Simulation summary

V_O+H complex in a-InZnO with In:Zn = 1:3, charge +1, with H bonded to Zn at 1.84 Å, In at 1.87 Å, Zn at 2.20 Å, and 2.56 Å from the nearest O by DFT (r2SCAN) (remark: a learned potential made the glass; this method's wavenumbers just missed their lab check) -> highest harmonic wavenumber of H 1375 cm-1, Bader charge of H -0.44 e
SiClI(ads) → SiCl(ads) + I(ads) on CoSi(100) with mixed Co/Si termination by harmonic transition-state theory on r2SCAN+rVV10//rev-vdW-DF2 (remark: the same calculation in rev-vdW-DF2 missed its lab check on barriers; the slab's lower magnetic state isn't used) -> log10 of the forward rate constant in s⁻¹ (200 °C) 9.0, log10 of the forward rate constant in s⁻¹ (300 °C) 9.6, log10 of the forward rate constant in s⁻¹ (400 °C) 10.0, log10 of the backward rate constant in s⁻¹ (300 °C, per site at unit coverages) 10.2
HexSH adsorbed on amorphous SiO2 with 4.1 Si-CH3 per nm², intact molecule, surface coverage 0.69 nm^-2 by ωB97M-V//r2SCAN+rVV10 (remark: not checked against measurements; one small patch, and a learned potential made the glass) -> adsorption energy (negative if bound) -0.74 eV
the reaction cyclo[CCCHCH(O)CHCH]* + O* → cyclo[CCCCHCH(O)CH]* + OH* on Mo(110) by r2SCAN+rVV10//rev-vdW-DF2 (remark: the same calculation in rev-vdW-DF2 missed its lab check) -> activation barrier from the separately adsorbed reactants 2.20 eV